DFT results

Within HISS, the point defect Ir_i in baddeleyite-type HfO2 (M_tot = 1 μ_B at q = +2, M_tot = 0 μ_B at q = +1) is found to have a mass-weighted displacement ΔQ between the charge states (+2/+1) of 2.51 amu^½ Å and a largest displacement of an atom between the charge states (+2/+1) of 0.16 Å.
Within r2SCAN, the point defect W_Si in 4H-SiC (k configuration on the Si sublattice, M(q = +1) = 1 μ_B, M(q = 0) = 2 μ_B) is found to have a mass-weighted displacement ΔQ between the charge states (+1/0) of 0.70 amu^½ Å and a largest displacement of an atom between the charge states (+1/0) of 0.05 Å.
Within DD-r2SCAN, the point defect Ca_Ga in wurtzite GaN [P6_3mc, #186] (M_tot = 1 μ_B at q = 0, M_tot = 0 μ_B at q = -1) is found to have a mass-weighted displacement ΔQ between the charge states (0/-1) of 1.96 amu^½ Å and a largest displacement of an atom between the charge states (0/-1) of 0.14 Å.
Within HSE06, an O vacancy near the interface of amorphous Al2O3 on bixbyite In2O3(001) (within a-Al2O3, 1.9 Å beyond interface 1, first shell of 3 Al) (remark: one site in one model; one charge is only metastable; includes a wider rearrangement of the stack; not converged with the cell's size; a lower structure may be missing; this method missed its lab check; includes rebonding) is found to have a mass-weighted displacement ΔQ between the charge states (+2/0) of 17.5 amu^½ Å.
Within HSE06, the point defect Ir_i in α-quartz SiO2 [P3_221, #154] (total magnetic moment 0 μB for q = +3 and 1 μB for q = +2, metastable configuration at q = +2) (remark: an unsure charge correction) is found to have a mass-weighted displacement ΔQ between the charge states (+3/+2) of 7.22 amu^½ Å and a largest displacement of an atom between the charge states (+3/+2) of 0.36 Å.
Within DD-r2SCAN, interstitial H in C [Fd-3m] (net spin 1 μB at charge 0 and 0 μB at charge -1) is found to have a mass-weighted displacement ΔQ between the charge states (0/-1) of 0.26 amu^½ Å and a largest displacement of an atom between the charge states (0/-1) of 0.03 Å.
near-interface V_O, SiO2 on Si-strained Si0.75Ge0.25(110) (within a-SiO2, 4.7 Å beyond interface 2, first shell of 2 Si) was studied in HSE06 (remark: one site in one model; a metastable level; this method missed its lab check; includes rebonding), where its mass-weighted displacement ΔQ between the charge states (+2/+1) equals 8.1 amu^½ Å.
The point defect O_N in β-Si3N4 [P6_3/m, #176] (3-coordinate N site, mean N–Si bond length 1.74 Å, spin-only moments 1 μB (charge -2) and 0 μB (charge -3), charge -2 in a higher-lying local minimum) was studied in HISS (remark: it has rearranged away from the named sites; one charge is never the lowest (negative U)), where its mass-weighted displacement ΔQ between the charge states (-2/-3) equals 1.47 amu^½ Å and its largest displacement of an atom between the charge states (-2/-3) equals 0.19 Å.
The point defect Ga_P in zinc blende InP (M_tot = 3 μ_B at q = +1, M_tot = 2 μ_B at q = 0) was studied in DD-r2SCAN (remark: the same atoms are lower as another defect; the spin is unsure), where its mass-weighted displacement ΔQ between the charge states (+1/0) equals 3.15 amu^½ Å and its largest displacement of an atom between the charge states (+1/0) equals 0.12 Å.
Within DD-r2SCAN, interstitial C in wurtzite AlN [P63mc] (net spin 0 μB at charge +4 and 1 μB at charge +3) (remark: one charge is never the lowest (negative U); the same atoms are lower as another defect; an unsure charge correction) is found to have a mass-weighted displacement ΔQ between the charge states (+4/+3) of 1.55 amu^½ Å and a largest displacement of an atom between the charge states (+4/+3) of 0.21 Å.
Te on O's site in monoclinic ZrO2 [P21/c] (on the O site with 4 Zr neighbours at a mean 2.21 Å, net spin 0 μB at charge +4 and 1 μB at charge +3) was studied in HSE06 (remark: it has rearranged away from the named sites; one charge is never the lowest (negative U); an unsure charge correction), where its mass-weighted displacement ΔQ between the charge states (+4/+3) equals 3.61 amu^½ Å and its largest displacement of an atom between the charge states (+4/+3) equals 0.26 Å.
Interstitial Hf in diamond cubic Si [Fd-3m] (net spin 2 μB at charge +2 and 3 μB at charge +1) was studied in HSE06 (remark: the spin is unsure), where its mass-weighted displacement ΔQ between the charge states (+2/+1) equals 0.96 amu^½ Å and its largest displacement of an atom between the charge states (+2/+1) equals 0.06 Å.
The point defect Fe_Si in zinc blende SiGe (alloy with ordered site occupancy, spin-only moment 5 μ_B at charge state -1, 4 μ_B at charge state -2) was studied in HISS, where its mass-weighted displacement ΔQ between the charge states (-1/-2) equals 0.64 amu^½ Å and its largest displacement of an atom between the charge states (-1/-2) equals 0.02 Å.
Within HSE06, the point defect v_Si in HfSiO4 [I4_1/amd, #141] (total magnetic moment 1 μB for q = -3 and 0 μB for q = -4, metastable configuration at q = -4) (remark: one charge is never the lowest (negative U)) is found to have a mass-weighted displacement ΔQ between the charge states (-3/-4) of 4.64 amu^½ Å and a largest displacement of an atom between the charge states (-3/-4) of 0.28 Å.
Within r2SCAN, the point defect Rh_Al in alpha-Al2O3 [R-3c, #167] (M_tot = 0 μ_B at q = 0, M_tot = 1 μ_B at q = -1) is found to have a mass-weighted displacement ΔQ between the charge states (0/-1) of 1.50 amu^½ Å and a largest displacement of an atom between the charge states (0/-1) of 0.18 Å.
Interstitial Ga in beta-Ga2O3 [C2/m] (net spin 1 μB at charge +2 and 0 μB at charge +1) was studied in HSE06 (remark: one charge is never the lowest (negative U)), where its mass-weighted displacement ΔQ between the charge states (+2/+1) equals 2.75 amu^½ Å and its largest displacement of an atom between the charge states (+2/+1) equals 0.23 Å.